Simulation summary

According to MS2, GeSiO4 in I-4 (remark: doubtful) has a hole conductivity effective mass (directional harmonic mean) of 5.476 m_e.
According to DFT-PBEsol, rhombohedral ordered PbSe0.5Te0.5 in R-3m has a cell parameter a of 4.426 angstrom, a c lattice constant of 21.66 angstrom, a density of 8.417 g/cm³ and an average nearest-neighbor distance of 3.096 angstrom.
At the SevenNet-l3i5 (machine-learned potential) level, monoclinic Sc2In3AlN6 in Pm (-1% uniaxial strain along [100]) shows a cell volume per atom of 12 Å^3/atom.
At the PET-OMat-S (machine-learned potential) level, monoclinic CuGaSSe in Cc (at 8 GPa) shows a cell volume per atom of 19 Å^3/atom.
At the HSE06@PBE level, HfSnO4 in Imma shows a calculated energy band gap of 4.0 eV.
According to DFT-r2SCAN, GeCo in Pm-3m (spins alternating (111) planes) (remark: doubtful) has a D(E) averaged from about 0.4 eV below to about 0.4 eV above E_F of 1.019 states/eV per atom.
At the EAM (force field) level, cubic MoCo2 in Fd-3m (+1.5% uniaxial strain along [001]) shows a strain energy E_s of 1.324 meV/atom and a uniaxial tensile stress (negative in compression) of 2.182 GPa.
According to DFT-r2SCAN, α-AgSbS2 in C2/c (-0.75% uniaxial strain along [001]) has an effective mass of electrons of 0.59 m_e.
At the DFT (LDA) level, hexagonal MnFeGe2 in P6/mmm shows a ΔE_f of -0.2 eV per atom.
At the revPBE level, hexagonal VCuO2 in P63/mmc (at 3 GPa) shows a D(E) averaged from about 0.2 eV below to about 0.2 eV above E_F of 0.645 states/eV per atom, a spin polarization near the Fermi level of 99.77 % and a largest on-site spin moment of 1.786 μ_B.
According to DFT-r2SCAN, orthorhombic FeNbO4 in F222 (remark: doubtful: it includes the strain energy of another functional's geometry) has a ΔE_f of -2.4 eV per atom.
At the PW91 level, trigonal NbCo2Cu in P3m1 shows a magnetic moment per atom of 0.8 μB per atom.
At the DFT-PBEsol level, CsCl-type RbCl shows a mean electronic dielectric constant ε_∞ of 2.752. Measurements on RbCl (rock-salt, Fm-3m) find an electronic permittivity of 2.19 (square of optical refractive index).
At the DFT-PBEsol level, orthorhombic MoAg in Cmmm shows a D(E) averaged from about 0.2 eV below to about 0.2 eV above E_F of 0.719 states/eV per atom and a ⟨v_F⟩ of 5.440 10⁵ m/s.
At the DFT (LDA) level, tetragonal perovskite PbTiO3 (-3% biaxial strain in the (001) plane) shows a strain energy E_s of 9.918 meV/atom and an avg. in-plane stress (+ = tension) of -3.739 GPa.
At the PET-OMAD-S (machine-learned potential) level, rhombohedral Li2NbBiSe6 in R-3 shows a ΔE_f of -0.5 eV per atom.